Compound  Symmetry  System  Theory  Result
Pd-Au-In compound Pd6Au5In  P2/m, monoclinic  with the lattice vectors of Pd6Au5Ag  PBEsol  Debye characteristic temperature from elastic data 230.3 K
Cs2K2HfS4  C222  -  r²SCANh  calculated E_g (direct) 3.708 eV
wolframite indium tantalate  -  -  r2SCAN  shortest In–X distance (X in the first shell) 2.132 angstrom; longest In–neighbour distance in the first coordination sphere 2.234 angstrom
Cu2ZnSiS2Se2  Fmm2  -  HSE06  conduction-band effective mass 0.20 m0